Simulation summary

* a-SiO$_{2}$ with an OH site density of 4.1 sites/nm², reaction O-H* + WCl5 → O-WCl4* + HCl at a full inhibitor layer of (dimethylamino)trimethylsilane (bound by SiMe3(NMe2) + H* → SiC3H9* + C2H7N; 2.8 per nm²), less one molecule per cell,, 1.45 nm² cell, gas at 10 Pa: transition-state theory on optB88-vdW//r2SCAN+rVV10 (remark: not checked against measurements; from a constrained structure, not a true saddle; one patch of a glass that a learned potential made; the slab has a lower form; with estimated vibrations) Arrhenius activation energy of the reaction from the adsorbed state (400 °C) 0.76 eV, log10 of the rate constant of the reaction from the adsorbed state in s⁻¹ (400 °C) 7.6, log10 of the reverse rate constant in s⁻¹ (400 °C) 10.1, log10 of the reaction probability per collision (400 °C) -3.2
* TiN (100), bare, reaction [C2H2N3]* + Ru(tmm)(CO)3 → [C2H2N3]Ru(tmm)(CO)2* + CO (Ru(tmm)(CO)3 = tricarbonyl(trimethylenemethane)ruthenium) at a full inhibitor layer of 1,2,4-triazole (bound by triazole → C2H2N3* + ½ H2; 5.6 per nm²), 1.78 nm² cell, gas at 10 Pa: transition-state theory on rev-vdW-DF2//r2SCAN+rVV10 (remark: not checked against measurements; its electronic state is in doubt; with estimated vibrations) Arrhenius activation energy of the reaction from the adsorbed state (250 °C) 1.16 eV, log10 of the rate constant of the reaction from the adsorbed state in s⁻¹ (250 °C) 0.2, log10 of the reverse rate constant in s⁻¹ (250 °C) 7.9, log10 of the reaction probability per collision (250 °C) -13.3
* bare W(110) surface, reaction SiH2(NEt2)2 → SiH(NEt2)2* + H* (SiH2(NEt2)2 = bis(diethylamino)silane), 1.13 nm² cell, gas at 10 Pa: transition-state theory on optB88-vdW//r2SCAN+rVV10 (remark: r2SCAN+rVV10 missed its lab check on sticking probabilities; crowded by its periodic images) Arrhenius activation energy of the reaction from the adsorbed state (250 °C) 0.08 eV, log10 of the rate constant of the reaction from the adsorbed state in s⁻¹ (250 °C) 12.6
* amorphous Si$_{3}$N$_{4}$ with surface densities of 4.3 NH$_{2}$ and 4.3 NH per nm², reaction NH2* + nPrCOOH → C4H7O2* + NH3 (nPrCOOH = butanoic acid), 1.16 nm² cell, gas at 10 Pa: transition-state theory on rev-vdW-DF2//r2SCAN+rVV10 (remark: this method missed its lab check on sticking probabilities; its edge-sharing tetrahedra may be unusually reactive; one patch of a glass that a learned potential made; the slab has a lower form) Arrhenius activation energy of the reaction from the adsorbed state (250 °C) 0.95 eV, log10 of the rate constant of the reaction from the adsorbed state in s⁻¹ (250 °C) 3.9, log10 of the reverse rate constant in s⁻¹ (250 °C) 6.2, log10 of the reaction probability per collision (250 °C) -5.0
* bare Cu(111) surface, reaction HfCp(NMe2)3 → C11H22HfN3* + H* (by C-H scission; HfCp(NMe2)3 = (cyclopentadienyl)tris(dimethylamido)hafnium) at a full inhibitor layer of diethyl sulfide (bound by Et2S → C4H9S* + ½ H2; 2.7 per nm²), less one molecule per cell,, 1.48 nm² cell, gas at 10 Pa: transition-state theory on optB88-vdW//r2SCAN+rVV10 (remark: not checked against measurements; an unconfirmed saddle; with estimated vibrations) Arrhenius activation energy of the reaction from the adsorbed state (250 °C) 0.77 eV, log10 of the rate constant of the reaction from the adsorbed state in s⁻¹ (250 °C) 5.3, log10 of the reverse rate constant in s⁻¹ (250 °C) 12.1, log10 of the reaction probability per collision (250 °C) -3.7
* bare Ru(0001) surface, reaction Ru(EtCp)2 → C14H17Ru* + H* (by C-H scission; Ru(EtCp)2 = bis(ethylcyclopentadienyl)ruthenium) at a full inhibitor layer of methanethiol (bound by MeSH → CH3S* + ½ H2; 6.3 per nm²), less one molecule per cell,, 1.57 nm² cell, gas at 10 Pa: transition-state theory on rev-vdW-DF2//r2SCAN+rVV10 (remark: not checked against measurements; with estimated vibrations) Arrhenius activation energy of the reaction from the adsorbed state (250 °C) 1.00 eV, log10 of the rate constant of the reaction from the adsorbed state in s⁻¹ (250 °C) 3.2, log10 of the reverse rate constant in s⁻¹ (250 °C) 8.4, log10 of the reaction probability per collision (250 °C) -9.6
* a-HfO$_{2}$ with an OH site density of 6.7 sites/nm², reaction OH* + ethanedithiol → C2H5S2* + H2O (ethanedithiol = 1,2-ethanedithiol), 1.19 nm² cell, gas at 10 Pa: transition-state theory on optB88-vdW//r2SCAN+rVV10 (remark: r2SCAN+rVV10 missed its lab check on sticking probabilities; a lower path may exist; one patch of a glass that a learned potential made) Arrhenius activation energy of the reaction from the adsorbed state (250 °C) 0.54 eV, log10 of the rate constant of the reaction from the adsorbed state in s⁻¹ (250 °C) 7.3, log10 of the reaction probability per collision (250 °C) -0.5
* amorphous Al2O3 with 7.2 OH per nm², reaction O-H* + AlMe2(OiPr) → O-AlMe(OiPr)* + CH4 (AlMe2(OiPr) = isopropoxodimethylaluminium) at a full inhibitor layer of aniline (bound by aniline + OH* → C6H6N* + H2O; 4.5 per nm²), less one molecule per cell,, 1.11 nm² cell, gas at 10 Pa: transition-state theory on HSE06-D3(BJ)//r2SCAN+rVV10 (remark: not checked against measurements; an unconfirmed saddle; one patch of a glass that a learned potential made; other bonds change too; the slab has a lower form; with estimated vibrations) Arrhenius activation energy of the reaction from the adsorbed state (250 °C) 0.62 eV, log10 of the rate constant of the reaction from the adsorbed state in s⁻¹ (250 °C) 6.5, log10 of the reverse rate constant in s⁻¹ (250 °C) 1.8, log10 of the reaction probability per collision (250 °C) -7.0